Compound & Symmetry & System & Method & Remark & Isotropic ⁶⁹Ga hyperfine coupling a [MHz] & Axial ⁶⁹Ga hyperfine coupling b (A∥ = a + 2b) [MHz] \\
\hline
GaN & - & Sc$_{\mathrm{Ga}}$-Mn$_{\mathrm{Ga}}$ complex, charge 0, spin 2, about Cs symmetry, nucleus: Ga with 4 N at 1.94 to 1.96 Å, 3.12 Å from the atom with the most spin, mean of 2 alike & PBEsol on HSE06 geometries & the isotropic part lacks core polarization & 13.2 & 0.81 \\
β-Ga$_2$O$_3$ & C2/m & Zn$_{\mathrm{Ga}}$-Fe$_{\mathrm{Ga}}$ complex, charge +1, spin 3/2, on the Ga site with 4 O at a mean 1.84 Å and the Ga site with 6 O at a mean 2.00 Å, about C1 symmetry, nucleus: Ga with 6 O at 1.91 to 2.11 Å, 3.09 Å from the atom with the most spin & PBEsol on HSE06 geometries & the ground state is unsure; the isotropic part lacks core polarization & 7.62 & 1.10 \\
GaAs & - & V$_{\mathrm{Ga}}$-Se$_{\mathrm{As}}$ complex, charge -1, spin 1/2, about Cs symmetry, nucleus: Ga with 4 As at 2.43 to 2.47 Å, 2.43 Å from the atom with the most spin, mean of 2 alike & r2SCAN on HSE06 geometries & probably depends on the cell's size; the isotropic part lacks core polarization; in a test radical the isotropic part was over 25% off the all-electron value & -25.3 & 1.68 \\
GaP & - & V$_{\mathrm{Ga}}$-O$_{\mathrm{P}}$ complex, charge -1, spin 1/2, about C1 symmetry, nucleus: Ga with 4 P at 2.34 to 2.38 Å, 2.34 Å from the atom with the most spin & HSE06 & the isotropic part lacks core polarization & -41.4 & 1.38 \\
MgO & - & Ga$_{\mathrm{Mg}}$-Ga$_{\mathrm{Mg}}$ complex, charge +1, spin 1/2, about C2v symmetry, nucleus: Ga with 6 O at 2.03 to 2.04 Å, part of the defect, 3.07 Å from the atom with the most spin & r2SCAN on HSE06 geometries & this charge is never the stable one; the isotropic part lacks core polarization; in a test radical the isotropic part was over 25% off the all-electron value & 169 & -0.10 \\